DFT results

praseodymium diarsenide (PrAs2) in No. 14 | r2SCAN | elastic constant C46 -2.4 GPa
aluminum vanadate (AlVO4) in No. 20 | r2SCAN | average Bader charge of Al 2.59 e | average Bader charge of V 2.37 e | average Bader charge of O -1.24 e
PdPtAgIn in Pmmm | r2SCAN | atomic volume 16.6 Å^3/atom
LuGaSe2 in R-3m | r2SCAN+rVV10 | computed E_gap 0.58 eV
CaEu(CN2)Br2 in Cm, 151Eu Mössbauer spectrum | r2SCAN | isomer shift at Eu nuclei (EuF3 standard) -13.3 mm/s | Mössbauer quadrupole coupling of europium -4.41 mm/s | V_zz(Eu) -3.51 ×10²¹ V/m² | asymmetry parameter η of the Eu EFG tensor 0.96
Ag6TaVS8 in P-4m2 | r2SCAN+rVV10 | mean Bader atomic volume of silver 22.7 Å^3 | mean Bader atomic volume of tantalum 13.7 Å^3 | mean Bader atomic volume of vanadium 9.7 Å^3 | mean Bader atomic volume of sulfur 30.2 Å^3
calcium magnesium chromium oxide (CaMg30CrO32) in No. 123 | r2SCAN+U shifted to the HSE06 gap | energy at which direct absorption first reaches 1 per micrometre 5.42 eV | computed absorption onset relative to the band gap 2.64 eV | energy at which direct absorption first reaches 10 per micrometre 7.05 eV | optical absorption coefficient for vertical transitions at a wavelength of 589 nm 0.00 per μm | η_max of an ideal 0.5 μm thick solar cell (direct transitions only) 0.2 %
La8CoNi2Rh intermetallic in No. 10 | r2SCAN | occupation n_3d per Ni atom 8.8 | Ni 3d-band center vs. E_F (occupied states) -2.32 eV | occupation n_4d per Rh atom 8.3 | Rh 4d-band center vs. E_F (occupied states) -2.89 eV